Computed values

SrAl$_2$HfO$_6$ (space group P4/mmm)
functional: DFT (LDA)
mean electron effective mass: 0.55 m_e

ScGa$_2$Al$_2$N$_5$ (space group R3m), under 10 GPa pressure
functional: DFT-PBE
remark: doubtful
mean electron effective mass: 1.50 m_e

GaAlP$_2$ (space group R3m), +3% uniaxial deformation along [1-100], cell otherwise fixed
functional: DFT-PBE
mean electron effective mass: 0.13 m_e

LaSiGeTaO8 (space group I-4m2), -1.5% biaxial strain in the (100) plane
functional: DFT-PBE
remark: doubtful
mean electron effective mass: 2.26 m_e

Al$_2$TaNbO$_8$ (space group Cm), (010)-plane biaxial strain: +2%, cell clamped out of plane
functional: DFT-PBE
remark: doubtful
mean electron effective mass: 1.72 m_e

SrBeO$_2$ (space group Cmcm)
functional: DFT-PBE
mean electron effective mass: 0.54 m_e

AgLiNb$_2$O$_6$ (space group R3)
functional: optB88-vdW
remark: doubtful
mean electron effective mass: 1.34 m_e

GaB$_2$As$_3$ (space group Imm2), -0.5% equibiaxial strain in (001)
functional: DFT-PBE
mean electron effective mass: 0.32 m_e